| formula | space group | functional | energy of mixing from SrCuBi and SrCuSb in the P63/mmc structure [meV/atom] |
|---|---|---|---|
| Sr4Cu4BiSb3 | Imm2, no. 44 | HSE06 | 1.529 |
| Sr2Cu2BiSb | C2/m, no. 12 | HSEsol | 1.058 |